DFT results

formula & system & theory & remark & result \\
\hline
polar Pca2₁ HfO$_2$ containing Ba on 6.25% of cation sites together with compensating O-site vacancies on 3.12% of O sites & film constrained in plane to the (001) net of the polar phase, biaxially strained by +2%, own lowest-energy orientation, alloy modeled by one Hf$_{30}$Ba$_2$O$_{62}$ SQS & DFT (r2SCAN) & not checked against measurements & energy relative to the polar orthorhombic Pca2_1 film -18.2 meV per formula unit \\
hydroxylated α-cristobalite SiO$_2$(101) with 4.9 single silanols per nm² & reaction O-VO(OiPr)2* + O → O-VO(OiPr)(OCMe2)* + OH (hydrogen abstraction by a radical; following O-H* + VO(OiPr)3 → O-VO(OiPr)2* + iPrOH; the grafted V is bonded to one O of the surface), surface cell area 1.63 nm² & RPBE//r2SCAN+rVV10 & not checked against measurements & E$_{rxn}$ (separated products vs. separated reactants) -1.00 eV \\
gallium nitride & complex of a Mn substitutional on Ga and a B substitutional on Ga, charge 0, spin 2, about C1 symmetry, nucleus: Ga with 4 N at 1.95 to 1.96 Å, 3.18 Å from the atom with the most spin & PBEsol on HSE06 geometries & - & local spin population from Voronoi analysis 0.011 electrons \\
SiH2I2 adsorbed on Si-terminated TaSi2(10-12) precovered with 9.2 Cl per nm² & 1.53 nm² cell & r2SCAN+rVV10//rev-vdW-DF2 & the same calculation in rev-vdW-DF2 missed its lab check on clean surfaces; the surface itself rearranges; the layer rearranges into a lower form than its reference; it may split as it lands; may include a further rebuilding of the surface; the layer is metastable & binding energy to the surface (negative if bound) -0.37 eV \\
diamond (carbon) & substitutional Co, total magnetic moment 2 μB for q = -1 and 3 μB for q = -2 & HISS & this method missed its lab check & (-/2-) CTL above the VBM 4.81 eV; (-/2-) CTL below the CBM 1.21 eV \\
aqueous cleavage of the Sn-O bond of Sn(CH3)(OH)2-OSn(OH)2CH3 (a cluster model of a tin-oxo resist) by HF2⁻ with NH4⁺ & explicit solvation by 3 extra waters, 1 molar etchant in preassociated form, bond from metal to entering group formed first & ωB97M-V/SMD//B3LYP-D4 & this method missed its lab check; includes the metal's uptake of water; the metal may hold too few waters; forms with a further bridge, which can be much lower, were left out & Gibbs free energy of the third intermediate (bond intact, new non-water ligand on the metal) relative to the separated reactants at 25 °C -73.3 kJ mol⁻¹; free energy of the Sn–O bond-breaking transition state TS4 relative to the isolated reactants at 25 °C -41.6 kJ mol⁻¹; free energy of the product complex with respect to the isolated reactants at 25 °C -55.2 kJ mol⁻¹ \\
alpha-aluminum oxide & Be substitutional on Al, charge +2, spin 3/2, about C3 symmetry, nucleus: Al with 6 O at 1.83 to 2.00 Å, 1.9 Å from the atom with the most spin, mean of 3 alike & DD-PBE0 on HSE06 geometries & - & ²⁷Al quadrupolar coupling constant -2.78 MHz; local spin population from Voronoi analysis -0.009 electrons \\
bare Ru(0001) & Br atom (bonded to Si, and to Ru of the surface; one of 3 alike) of intact adsorbed SiBr4, coverage 0.99 per nm² & RPBE ΔSCF on r2SCAN+rVV10 geometries & not checked against measurements; at best metastable, as a reacted form is lower & Br 3d5/2 binding energy shift relative to Br bonded to Si in gas-phase SiBr$_4$ (work function of the adsorbate-free surface added) -1.44 eV \\
Si–Si bond scission by OH⁻ in water for the silicon model cluster Si(SiH$_3$)$_2$(OH)–SiH$_3$ & associative pathway, 6 additional explicit waters, etchant concentration 1 mol/L & r2SCAN-D4/SMD//B3LYP-D4 & this method missed its lab check & free energy of the pre-reaction complex with respect to the isolated reactants at 25 °C -24.4 kJ mol⁻¹; ΔG‡(TS1) vs. separated reactants (Si–O formation + H transfer, 25 °C) 26.1 kJ mol⁻¹; Gibbs free energy at 25 °C of adduct intermediate Int1 referenced to the infinitely separated reactants 14.7 kJ mol⁻¹; free energy of the Si–Si cleavage transition state TS2 at 25 °C relative to the reactants at infinite separation 33.6 kJ mol⁻¹; G$_{rel}$ of intermediate 2 after bond scission and attachment of a new group to the center (25 °C, reference: separated reactants) 7.8 kJ mol⁻¹; TS3 free energy referenced to the free reactants (H transfer, 25 °C) -0.2 kJ mol⁻¹ \\
the reaction Zn(C2H5)Cl* → ZnCl* + C2H5* on Ir(111) & - & harmonic transition-state theory on rev-vdW-DF2 & this method missed its lab check on barriers; a bond is so stretched that an adsorbate may be little more than its pieces & lg(k$_{fwd}$/s⁻¹) at 200 °C 8.2; lg(k$_{fwd}$/s⁻¹) at 300 °C 8.7; lg(k$_{fwd}$/s⁻¹) at 400 °C 9.1 \\
bare WC(0001), ending in W & ordered monolayer of the carboxylic acid C7H6O2 (R-COOH → RCOO* + ½ H2, R = phenyl), 3.42 molecules/nm², 1 per cell & rev-vdW-DF2 & this kind of calculation missed its lab check; such tilts were far too large & chain tilt angle from the surface normal 2 deg \\
amorphous phase of In-Ga-Zn-O with 1:1:4 cation stoichiometry & O atom (bonded to 4 Zn; 3.17 Å from the defect) at an O vacancy with one H 2.1 Å away (charge -1; as H on metal; the missing O was bonded to 1 Ga and 2 Zn; the metals nearest to the vacant site are Ga at 1.5 Å, Zn at 1.6 Å, Zn at 1.9 Å, Ga at 3.3 Å and Zn at 3.4 Å) & HSE06 on r2SCAN geometries & such values missed their lab check; a learned potential made the glass; it may ionize in a larger cell; metals trap two of the electrons, and in HSE06 such forms are almost never as stable as charge +1 & C_Q (e²qQ/h) of ¹⁷O 1.39 MHz \\